Calculated properties

Sr6Rh5O15 (space group R32, No. 155) was studied in r2SCAN meta-GGA, where its heat of formation equals -2.0 eV/atom.